Compound	System	Functional	Remark	Electron affinity [eV]
WSeTe	ultrathin sheet	LDA	doubtful	3.80
gallium(II) selenide (GaSe)	ultrathin sheet, 2L, θ = 180°, Se atop Ga	LDA	-	4.15